Compound, Symmetry, Case, Functional, Remark, Result
LaTiSnO6, I-4, -, LDA, -, cell volume per atom 13.1 Å³ per atom
KRbGe₂H₆, No. 6, -, GAM, -, effective mass of electrons 0.39 m₀
Sn₄NiPd₂, No. 166, "gallium replacing tin (Ga_Sn) (7-fold site), sublattice concentration 1/16", GGA-PBEsol, -, N(E) within ~0.4 eV of EF 0.372 states/eV per atom
D022 titanium trialuminide, -, "magnesium replacing titanium (Mg_Ti), 20% Mg substitution", PBEsol+DMFT, -, largest long-lived d-shell local moment in the paramagnetic state 0.158 μ_B; max. instantaneous d moment 1.667 μ_B
MnZn2O3, Cc, "neutral H interstitial, 36-atom cell", r²SCAN, doubtful, net spin magnetisation per cell 0.033 μ_B; highest spin moment of any atom 4.120 μ_B
Ni2VPO7, Cm, "neutral O vacancy (site 3 of 5), 33-atom cell", LDA, -, net spin magnetisation per cell 12 μ_B; highest spin moment of any atom 1.549 μ_B
AgTi₂ (100), No. 139, thickness t = 7.3 Å, GGA-PBEsol, -, specific surface energy 2.10 J m⁻²
Pb6SSe2Te3, P1, "neutral Pb vacancy (next to 2 Se and 4 Te), 24-atom cell, from the pure elements", HSE, doubtful: it includes the strain energy of another functional's geometry, formation energy 2.03 eV
LiBaBO₃, "P2₁/c, monoclinic", "Zn atom occupying a B lattice site, site fraction 1/8", GGA-PBEsol, -, net spin magnetisation per cell 1 μ_B; highest spin moment of any atom 0.249 μ_B
Ga₄N₃P, No. 6, -, r²SCAN, -, mass density 5.456 g/cm3; mean nearest-neighbour distance 2.004 angstrom; cell parameter a 5.488 angstrom; unit-cell edge length b 3.345 angstrom; c-axis lattice parameter 5.835 angstrom; β (conventional cell) 90.34 °
Zn₇CdS₈, No. 6, "selenium replacing sulfur (Se_S) (site 6 of 8), sublattice concentration 1/16", MACE-MPA-0 (machine-learned potential), -, energy of substitution 0.26 eV
Zr3Ti5Au2Ag2, Imm2, -, r²SCAN, -, calculated E_gap 0.00 eV
Al₂Mo₃W₃, No. 155, -, EAM (force field), -, lowest zone-centre optic mode frequency (negative when imaginary) 131.0 cm^-1
NpN, Fm-3m, "(001) surface, 14.4 Å film", r²SCAN, -, work function φ 2.26 eV
rock salt scandium monoselenide (110), No. 225, thickness t = 21.0 Å, r²SCAN, -, N(E) within ~0.2 eV of EF 0.630 states/eV per atom
Pt5Cu, Cmmm, "(010) surface, 5.8 Å film", GGA-PBEsol, -, work function φ 5.80 eV
CuLa₃SiSe₇, No. 173, -, rSCAN, doubtful: it includes the strain energy of another functional's geometry, formation energy per atom -1.69 eV atom⁻¹
Al₃Ag, No. 129, -, optB86b-vdW, -, N(E) within ~0.2 eV of EF 0.356 states/eV per atom
GaBiTeO₆, No. 149, -, GGA-PBEsol, -, bulk modulus B 144 GPa
SnCuAg₂Se₄, No. 82, -, rev-vdW-DF2, -, N(E) within ~0.4 eV of EF 0.539 states/eV per atom
Hg2Zn3Te5, I-4m2, "(100) surface, 4.4 Å film", LDA, -, IP 5.18 eV
GaCuMg₆O₈, No. 123, "neutral copper-on-magnesium antisite (Cu_Mg) (site 1 of 3), 32-atom simulation cell, with respect to the elemental phases", GGA-PBEsol, -, formation energy 4.17 eV
PbAg₆Mg₅, No. 12, -, HSE, -, cell volume per atom 19.2 Å³ per atom
Mo₂SSe₂Te, -, nanosheet, HSE, doubtful, electron affinity (EA) 4.00 eV